{"formula": "hexagonal molybdenum monocarbide (MoC)", "sg": "P-6m2", "case": "Mn diffusing by the vacancy mechanism, replacing carbon, with a carbon-site vacancy as its partner", "xc": "PBEsol on r²SCAN geometries", "remark": "not checked against measurements; activation energies built on it missed their lab check", "migration barrier within the (001) plane [eV]": 2.42, "upper limit on the migration energy for diffusion in all three dimensions [eV]": 4.53, "highest transition-state energy among the impurity hops, referenced to the ground-state impurity–vacancy complex [eV]": 1.87}
{"formula": "the gas-phase protolysis SiH3N(CH3)2 + CH3SH → SiH2(N(CH3)2)(SCH3) + H2", "xc": "ωB97M-V//ωB97X-D3(BJ)", "remark": "this method missed its lab check on activation energies", "singlet TS enthalpy relative to isolated reactants (T = 298 K) [kJ/mol]": 158.7}
{"formula": "diffusion of the interstitial F along the Σ5 (310)[001] symmetric tilt grain boundary in fluorite CoSi2", "xc": "RPBE", "remark": "not checked against measurements; some host atoms leave their sites in the lowest form", "migration barrier along [001] [eV]": 1.66, "migration barrier along [1-30] [eV]": 1.66, "lowest-direction migration energy relative to bulk [eV]": 0.30, "migration barrier in the easiest direction minus the bulk's, plus the segregation energy [eV]": -1.06}
{"formula": "amorphous In-Zn oxide (In:Zn = 2:1)", "case": "In atom (bonded to 5 O; 3.91 Å from the defect) at interstitial H (charge -1; as H on metal; nearest metals Zn at 1.7 Å, In at 1.9 Å, Zn at 2.8 Å, Zn at 3.0 Å and Zn at 3.4 Å)", "xc": "HSE06 on r²SCAN geometries", "remark": "such values missed their lab check, which had only other elements; a learned potential made the glass; usually not the lowest form at this charge; includes a lasting rearrangement of the glass", "¹¹⁵In C_Q [MHz]": 259}
{"formula": "hexagonal lanthana", "sg": "P-3m1", "case": "vanadium atom occupying a La lattice site, total magnetic moment 1 μB for q = +1 and 2 μB for q = 0", "xc": "HSE06", "remark": "such barriers missed their lab check, and real ones can be far lower", "classical barrier to electron trapping by the defect in charge state +1, from configuration-coordinate curves [eV]": 0.12, "Marcus barrier height for electron trapping at the defect with charge +1 [eV]": 0.11}
{"formula": "reaction Ru(cod)(CO)3* → Ru(CO)3* + cod* on Ru(0001) precovered with 1.3 cod per nm²", "case": "1.59 nm² cell, cod: 1,5-cyclooctadiene", "xc": "r²SCAN+rVV10//rev-vdW-DF2", "remark": "the same calculation in rev-vdW-DF2 missed its lab check on clean surfaces' barriers; only an estimate, as no saddle converged", "saddle-point energy with respect to the gaseous reactant [eV]": -1.82, "transition-state destabilisation relative to the clean surface, both energies referenced to the gas (positive = less stable) [eV]": 0.75}
{"formula": "Zr–N bond cleavage in ZrF3-NHZr(OH)3 (a cluster model of an oxidized zirconium nitride surface) by OH⁻ in aqueous solution", "case": "microsolvated by 3 additional H2O, c(etchant) = 1 mol/L, bond hydrolysis", "xc": "ωB97M-V/SMD//B3LYP-D4", "remark": "this method missed its lab check; the metal has fewer neighbors than in many solids, so may react far more easily than its film; the metal may hold too few waters; ωB97M-V's barriers on metals are below measured ones; forms with a further bridge, which can be much lower, were left out", "gas-phase electronic term ΔE‡_gas of the Gibbs energy of activation at 25 °C [kJ/mol]": 57.4, "solvation part of ΔG_act (continuum model, T = 25 °C) [kJ/mol]": 17.0, "vibrational zero-point term in the activation Gibbs energy at T = 25 °C [kJ/mol]": 3.6, "finite-temperature enthalpy correction to the Gibbs free energy barrier (without ZPVE) at 25 °C [kJ/mol]": -3.7, "entropy correction (-TΔS) to the Gibbs activation energy at 25 °C [kJ/mol]": 7.6}
{"formula": "V_Ga near the Al2SiO5/(0001)-oriented GaN interface", "case": "3.5 Å deep in GaN from interface 1, the Ga-polar (0001) face of GaN in contact with Al2SiO5, 4-fold N coordinated", "xc": "TASK", "remark": "one site in one model; includes a wider rearrangement of the stack; the same calculation in HSE06 missed its lab check", "defect effective U parameter centered on charge state 0 [eV]": -0.48}